Simulation summary

r2SCAN+rVV10 run on ethanol on the clean Ru(0001) surface, not dissociated, surface concentration 0.99E14 cm-2 finished: shortest adsorbate–surface O–Ru distance = 2.25 Å, largest-magnitude change in C-O bond length on adsorption (signed) = 0.028 Å, largest-magnitude change in C-H bond length on adsorption (signed) = 0.012 Å, largest-magnitude change in O-H bond length on adsorption (signed) = 0.010 Å